{"formula": "V₂RhPt₅", "sg": "Amm2", "xc": "r²SCAN", "V 3d contribution to N(E_F) in states per eV per V atom": 1.15, "Rh 4d contribution to N(E_F) in states per eV per Rh atom": 1.19, "Pt 5d contribution to N(E_F) in states per eV per Pt atom": 0.72}
{"formula": "Tl₃TbEr₂Se₆", "sg": "C2/m", "xc": "r2SCAN+rVV10", "ΔH_f [eV/atom]": -1.6}
{"formula": "Sc8CN3S4", "sg": "R-3m", "xc": "r²SCAN", "imaginary part of the dielectric constant due to interband transitions at 0.5 eV": 1.0, "imaginary part of the dielectric constant due to interband transitions at 0.75 eV": 0.49, "imaginary part of the dielectric constant due to interband transitions at 1 eV": 1.4, "imaginary part of the dielectric constant due to interband transitions at 1.25 eV": 1.7, "imaginary part of the dielectric constant due to interband transitions at 1.5 eV": 1.8, "imaginary part of the dielectric constant due to interband transitions at 2 eV": 3.0}
{"formula": "Y₅CoIn₂", "sg": "Pbam", "xc": "r²SCAN", "ρ × λ (worst axis) [×10⁻¹⁶ Ω m²]": 62.4}
{"formula": "Sr2HfRuO6", "sg": "Fm-3m", "xc": "r²SCAN", "total magnetic moment per atom [μB/atom]": 0.2}
{"formula": "Rb₄TlF₅", "sg": "I4", "xc": "r²SCAN", "non-SOC r2SCAN band gap [eV]": 5.01}
{"formula": "Cs₃TeF", "sg": "Pm-3m", "xc": "r2SCAN+rVV10", "mean net atomic charge of Cs from Bader analysis [e]": 0.79, "mean net atomic charge of Te from Bader analysis [e]": -1.47, "mean net atomic charge of F from Bader analysis [e]": -0.89}
{"formula": "BaSi2O5", "sg": "C2/c", "xc": "r²SCAN", "rate of change of the band gap with pressure [meV/GPa]": 67.5, "computed derivative of the band gap with respect to ln V [eV]": -3.74, "computed direct-gap volume deformation potential a_V [eV]": -3.74, "incompressibility K [GPa]": 55.4}
{"formula": "TaRhPd₂", "sg": "P4/mmm", "xc": "r²SCAN", "mean net atomic charge of Ta from Bader analysis [e]": 1.58, "mean net atomic charge of Rh from Bader analysis [e]": -0.58, "mean net atomic charge of Pd from Bader analysis [e]": -0.50}
{"formula": "Na2Ag2US4", "sg": "C2/m", "xc": "r²SCAN", "total magnetic moment per atom [μB/atom]": 0.2}
{"formula": "RbH2SI", "sg": "Pmma", "xc": "r2SCAN+rVV10 shifted to the HSE06 gap", "long-wavelength refractive index": 1.68, "optical dielectric constant": 2.82, "refractive index at a wavelength of 589 nm": 1.72, "birefringence in the long-wavelength limit": 0.095, "birefringence Δn at 589 nm": 0.107, "V_d": 26}
{"formula": "CaLa₂Au", "sg": "Cmcm", "xc": "r²SCAN", "magnitude of e²qQ/h at the La site [MHz]": 36.8, "highest pure quadrupole resonance frequency of lanthanum [MHz]": 7.38}